[rev-vdW-DF2] bare NiAl(110), ordered monolayer of the amine C8H19N (R-NH2 → RNH2*, R = octyl), 3.46 molecules per nm², 2 per cell (remark: not checked against measurements): reaction energy per molecule relative to the uncoated surface and gas-phase molecules (negative = favorable) = -1.40 eV, SAM formation energy per area vs the unfunctionalized surface and gas-phase precursor (favorable when negative) = -4.9 eV/nm², WF of the uncoated surface = 4.91 eV
[rev-vdW-DF2] pristine (10-10) face of AlN, ordered monolayer of the carboxylic acid C7H5F9O2 (R-COOH → RCOO* + H*, R = 1H,1H,2H,2H-perfluorohexyl, H* on a surface anion), packing density 2.16 molecules/nm², 1 per supercell (remark: not checked against measurements): reaction energy per molecule relative to the uncoated surface and gas-phase molecules (negative = favorable) = -5.08 eV, SAM formation energy per area vs the unfunctionalized surface and gas-phase precursor (favorable when negative) = -11.0 eV/nm²